Calculated properties

Heusler Co2MnTi (Fm-3m)
functional: r2SCAN
remark: doubtful
average volume per atom: 13 Å³/atom

LaSi2TaO8 (I-4m2, tetragonal)
functional: PET-OMAD-S (machine-learned potential)
average volume per atom: 12 Å³/atom

Ti5In3 (Cmmm)
functional: PBEsol
average volume per atom: 18 Å³/atom

Nb3SeTe8 (C2/m, monoclinic)
functional: HSE06+D3(BJ)
average volume per atom: 25 Å³/atom